Computed values

## amorphous Ga-Zn-O with Ga:Zn = 1:1, Zn atom (bonded to 4 O at 1.94 to 1.99 Å), quenched sample no. 7, free of defects
HSE06 on r2SCAN geometries results
remark: such values missed their lab check; a learned potential made the glass; the sign means little, as η is near 1
nuclear quadrupole coupling constant C_Q of ⁶⁷Zn: -6.6 MHz

## bare m-ZrO2(-111), band of the Zr-O stretch of O bonded to Mo and Zr (mixed with the Mo-O stretch of O bonded to Mo and three Zr; Mo-Cl stretch of Cl bonded to Mo; one mode per cell) at the reacting site after the step MoO2Cl2 → MoO2Cl* + Cl*, 1.3 nm² per periodic cell
r2SCAN+rVV10 results
remark: such values missed their lab check in r2SCAN+rVV10; the product may have lower forms
vibrational frequency in the harmonic approximation: 481 cm⁻¹

## glassy As2Se3, one He atom, diffusion bottleneck in a single cell, its center 2.32 Å from the closest atom of the guest-free glass, closest contact d(He–As) = 2.68 Å
rev-vdW-DF2 on r2SCAN+rVV10 geometries results
remark: not checked against measurements; a learned potential made the glass
gas permeation barrier, taken as the maximum insertion energy along the easiest path through the glass with respect to the free gas: 0.43 eV
migration energy Em (deepest site to the peak of the lowest-barrier path across the glass): 0.45 eV

## shorted capacitor of tetragonal (P42/nmc) Hf0.5Zr0.5O2 (100) between O-ended IrO2(100) electrodes, 8 cation planes thick, ordered alloy, clamped to the polar phase's lattice, pseudocubic indices, fourfold axis in the plane along the polar phase's long axis, rutile IrO2 strained to fit the film, abrupt single-domain model
PBEsol on r2SCAN+rVV10 geometries results
remark: not checked against measurements; an electrode reconstructed; the reference film became distorted at an interface
change in the capacitor's total energy on going from the polar film to this phase: -16 meV per formula unit
combined interface and field term in the energy relative to the polar-film capacitor: -0.73 J/m²